First-principles data

Q: What does RPBE//r²SCAN+rVV10 give for the reaction CH3* + H* → CH4(g) (recombinative desorption) at the two atoms of one dimer (Ge-CH3 and Ge-H) on clean Si(001)-(2×1) apart from the reaction site (surface cell area 2.36 nm²) (remark: not checked against measurements; other bonds change too; the surface rearranged as it relaxed)?
A: The reaction energy (to the separated products) is 0.31 eV, the reaction energy (to the adsorbed products, before desorption) is 0.40 eV and the desorption energy of the gaseous product is -0.09 eV.

Task: estimate the optB88-vdW//r²SCAN+rVV10 result for the reaction Ru(dmbd)(CO)3 → Ru(dmbd)(CO)2* + CO (Ru(dmbd)(CO)3 = tricarbonyl(2,3-dimethylbutadiene)ruthenium) on a-Ta2O5 with an OH site density of 4.7 sites/nm² (1.27 nm² surface unit cell) (remark: not checked against measurements; one patch of a glass that a learned potential made; other bonds change too; the slab has a lower form).
Answer: reaction energy (from the separated reactants to the adsorbed products) -0.22 eV, reaction energy (from the separated reactants to the separated products) 0.10 eV and desorption energy of the gaseous product 0.32 eV

Q: What does rev-vdW-DF2//r²SCAN+rVV10 give for the reaction SiMe(NMe2)3 → C7H20N3Si* + H* (by C-H scission, with the H going to the surface's N; SiMe(NMe2)3 = tris(dimethylamino)(methyl)silane) on bare TiN(100) (1.16 nm² cell) (remark: not checked against measurements)?
A: The reaction energy (from the separated reactants to the adsorbed products) is -0.07 eV.

Q: What does optB88-vdW//r²SCAN+rVV10 give for the reaction MoF6 → MoF5* + F* at a full inhibitor layer of butanethiol (bound by BuSH → C4H9* + S* + ½ H2; 2.7 per nm²) on bare W(110) (1.48 nm² cell) (remark: not checked against measurements; the inhibitors move aside, over an unknown barrier)?
A: The reaction energy (from the separated reactants to the adsorbed products) is -2.30 eV.